Calculated properties

rVV10 run on Ge2BiInTe5 in P3m1 finished: density of states within about 0.4 eV of the Fermi energy = 0.336 states/eV per atom
r²SCAN run on Co2PdNi2, slab model of the (10-11) surface, roughly 9 angstroms thick, using the ordered phase's crystallographic axes, outermost palladium atoms replaced by platinum finished: density of states within about 0.2 eV of the Fermi energy = 0.990 states/eV per atom, spin polarization around the Fermi energy = -66.63 %, largest atomic spin magnetic moment = 2.034 μ_B
GGA-PBEsol run on Gd5Sb3 in P6_3/mcm finished: density of states within about 0.4 eV of the Fermi energy = 2.294 states/eV per atom, spin polarization around the Fermi energy = -74.41 %, largest atomic spin magnetic moment = 7.272 μ_B
r²SCAN run on Hf2WSi3C6 in P3m1, neutral C vacancy defect (site 3 of 6), relative to the pure elements, supercell of 36 atoms finished: E_form = 1.95 eV
GGA-PBEsol run on ordered Bi2S2.5Se0.5 in C2/m, (010) slab, 8.1 Å thick film finished: surface energy per unit area = 0.32 J m⁻²
GGA-PBEsol run on NaRaIrH6 in F-43m finished: mean atomic volume = 13.7 A^3/atom
LDA run on AuBi, slab model of the (10-10) surface, ca. 12 Å thick, outermost bismuth exchanged for antimony (remark: doubtful) finished: density of states within about 0.2 eV of the Fermi energy = 0.409 states/eV per atom
LDA run on TiIr8 in I4/mmm, (110) slab, 23.0 Å thick film (remark: doubtful: it includes the strain energy of another functional's geometry) finished: surface energy per unit area = 3.77 J m⁻²
OFR2 run on Mg3Zn8Ga in Cm, neutral Zn vacancy defect (site 2 of 4), calculated in a cell of 36 atoms finished: density of states within about 0.4 eV of the Fermi energy = 0.294 states/eV per atom
SOGGA run on NiMo3Al2B4 in Cm finished: density of states within about 0.4 eV of the Fermi energy = 0.512 states/eV per atom, mixing enthalpy with respect to Cmmm Ni2AlB2 and Cmmm Mo2AlB2 = 76.39 meV per atom
GGA-PBEsol run on Rb2KRhCl6 in P-3m1, (10-10) slab, 12.1 Å thick film finished: E_vac − E_CBM = 3.26 eV
HSE run on Mn3Co4Ga in I4/mmm finished: density of states within about 0.2 eV of the Fermi energy = 0.281 states/eV per atom, spin polarization around the Fermi energy = -15.50 %, largest atomic spin magnetic moment = 3.642 μ_B